According to rev-vdW-DF2, the SiH3 adsorbate on a tetragonal MoSi2(112) slab with Si termination and a pre-existing Si adlayer of 16.9 atoms/nm² (lateral cell area: 1.24 nm²) (remark: the surface itself rearranges; the layer rearranges into a lower form than its reference; the layer has a lower arrangement that the search missed) has a shortest Si_ads–Si_surf distance of 2.35 Å and a d_max(Si-H) within the adsorbate of 1.50 Å.
According to optB88-vdW//rev-vdW-DF2, the reaction cyclo[C(C)CCHC(CC)CHCH]* → CCHC(CC)CHCHCC* on Ru(0001) precovered with 9.8 O per nm² (lateral cell area: 1.02 nm²) (remark: the same calculation in rev-vdW-DF2 missed its lab check on clean surfaces' barriers; the layer rearranges into a higher form than its reference, and a lower one may exist; an adsorbed state may be short-lived) has a reverse activation barrier from the adsorbed product of 0.78 eV.
According to ωB97X-D3(BJ), the transition state of the gas-phase reaction Ti(N(CH3)2)4 + C6H5OH → Ti(OC6H5)(N(CH3)2)3 + HN(CH3)2 (singlet path; second reactant: a molecular model of a phenolic hydroxyl; surface modeled: an oxidised carbon mask, or a resist) has an absolute frequency of the imaginary mode of 444 cm⁻¹ and a Hirshfeld fragment charge (first reactant) of 0.07 e.
According to rev-vdW-DF2//r2SCAN+rVV10, the reaction O-H* + WF6 → O-WF5* + HF at a full inhibitor layer of bis(dimethylamino)dimethylsilane (bound by SiMe2(NMe2)2 + H* → SiC4H12N* + C2H7N; 1.8 per nm²) on OH-terminated amorphous Al2O3 (7.2 OH nm⁻²) (slab cell with a surface area of 1.11 nm²) (remark: not checked against measurements; one patch of a glass that a learned potential made; the slab has a lower form; the top may be a constrained point on the way into the layer) has an apparent barrier (transition state vs. separated reactants) of 0.27 eV and a change in transition-state energy on inhibition, inhibited minus uninhibited, most favourable site on each surface of 0.74 eV.